* bare WC(0001), ending in W, recoil ejection of W from the surface, T = 0 K, cell area A = 0.88 nm², outward recoil ⊥ surface, outermost W bound to 3 substrate C atoms: r2SCAN molecular dynamics (remark: not checked against measurements; the free atom's calculated spin isn't the real one's) threshold recoil energy 12.9 eV, ratio of the threshold recoil energy to the frozen-atom removal energy 1.04